Computed values

[r²SCAN] F-43m ZnSe host with phosphorus incorporated at 1.56% of the selenium lattice positions (3.4×10²⁰ cm⁻³), periodic array of neutral dopants, at the undoped r2SCAN lattice (remark: not checked against measurements): SOC-induced change in E_VBM − E_F (undoped host, rigid-band approximation, same hole concentration) = 0.066 eV
[LAK + Landauer transport] Zn impurity in the coherent twin boundary (Σ3 [1-10](111) symmetric tilt) of FCC Ir, substituting for Ir, 5.21 solute atoms per nm² (remark: the same calculation in r2SCAN missed its lab check on pure metals' clean boundaries; may not be converged): excess specific resistance relative to the clean boundary = 0.534 fΩ m², area-normalized resistance = 0.634 fΩ m², mean electron reflection probability = 54.1 %, Landauer conductance per unit area = 0.8536 ×10¹⁵ S/m²
[r²SCAN] Au at the coincidence interface of Mo(110) with Ru(0001), most stable site, one solute atom per 1.05 nm², matched at 15:16 surface cells, rotated by 24.7°, Ru strained by 3% and 0.9% (remark: an idealized interface, with no sites tried inside the Ru): distance between the gold solute and its closest ruthenium neighbor = 2.60 Å, distance between the gold solute and its closest molybdenum neighbor = 2.68 Å, Q_Bader(Au solute) = -1.00 e, site volume of the Au solute from Voronoi tessellation = 16.6 Å3
[HSE06 on r2SCAN geometries] amorphous oxide of Ga and Zn in the atomic ratio 1:2, Ga atom (bonded to 5 O; 3.90 Å from the defect) at an O vacancy holding one H (charge +1; as H on metal; the missing O was bonded to 2 Ga and 1 Zn; nearest metals Zn at 1.9 Å, Ga at 2.0 Å, Ga at 2.4 Å, Zn at 3.2 Å and Ga at 3.3 Å) (remark: such values missed their lab check; a learned potential made the glass): ⁷¹Ga NMR quadrupolar coupling parameter C_Q = -20.8 MHz
[transition-state theory on RPBE with r2SCAN+rVV10's prefactor] F_1 on Ag(110) (remark: the same calculation in r2SCAN+rVV10 missed its lab check on barriers; only a scale, as the barrier is under 3 kT): per-path rate constant for hopping in the lowest-barrier direction at 400 °C = 5e+11 s⁻¹
[rev-vdW-DF2] bare Ti(0001), ordered monolayer of the carboxylic acid C9H18O2 (R-COOH → RCOO* + ½ H2, R = octyl), 5.39 molecules per nm², 2 per cell (remark: r2SCAN+rVV10's magnetism here may be an artefact; a carboxylate has bent over, and binds through its carbon too; without spin, though the layer may be magnetic): number of gauche defects in the tails = 0 per cell, mean number of surface anchoring bonds = 9 per molecule, average adsorbate–substrate bond length d(O–Ti) = 2.12 Å, average adsorbate–substrate bond length d(C–Ti) = 2.39 Å
[LAK on r2SCAN geometries] amorphous In2O3, O atom (bonded to 3 In; 3.88 Å from the defect) at interstitial H (charge -1; as a hydroxyl; nearest metals In at 2.3 Å, In at 2.6 Å, In at 2.7 Å, In at 2.9 Å and In at 3.0 Å) (remark: such values missed their lab check; a learned potential made the glass; metals trap two of the electrons, and in HSE06 such forms are almost never as stable as charge +1; includes a lasting rearrangement of the glass; the sign means little, as η is near 1): C_Q (e²qQ/h) of ¹⁷O = 3.59 MHz
[r²SCAN] amorphous Ga2O3, 14 O atoms (those within 4 Å of the defect) at an O vacancy holding one H (charge +1; as H on metal; the missing O was bonded to 3 Ga; nearest metals Ga at 1.9 Å, Ga at 2.1 Å, Ga at 2.1 Å, Ga at 3.0 Å and Ga at 3.2 Å) (remark: not checked against measurements; a learned potential made the glass; without the cell's charged background, about 0.2 eV higher per unit of positive charge): average initial-state O 1s core-level binding energy shift relative to the same atoms in the defect-free structure = 0.21 eV